Calculated properties

Calculations on In3Al3As2Sb4 (P3m1) with MS0 yield a volume per atom of 30.1 Å3/atom.